Calculated properties

At the DFT (r2SCAN) level, NaTi₂TaN₄(0001) surface (P6₃/mmc) shows a surface energy of 1.15 J/m2.